Calculated properties

Q: What does PET-OMat-S (machine-learned potential) give for Si<sub>3</sub>Ge<sub>5</sub> [Cm]?
A: The alloy formation energy referenced to the P63/mmc phases of silicon and germanium is 22.97 meV atom⁻¹.